DFT results

Crystal; System; Theory; Remark; Initial-state average ICOHP of the back bonds to Si left unbroken, for surface Si that gains 1 added Cl neighbors [eV]; Final-state average ICOHP of the unbroken back bonds to Si of surface Si atoms having 1 added Cl neighbours [eV]
initially bare Si(100), with buckled dimers (p(2×2)), after adsorbing 3.4 HCl per nm²; 1.18 nm² cell; r2SCAN+rVV10; from a provisional projection; -5.59; -5.31